Within r2SCAN meta-GGA, Co2CrO6 in C2/m is found to have a density of 5.29 g/cm³, a cohesive energy of 4.79 eV/atom and a states at Fermi level of 0.20 per eV per atom.

Within r2SCAN meta-GGA, cubic Ir2BeSi in Fm-3m is found to have a density of 14.80 g/cm³, an energy above competing phases of 63 meV/atom, a cohesive energy of 6.36 eV/atom and a states at Fermi level of 0.27 per eV per atom.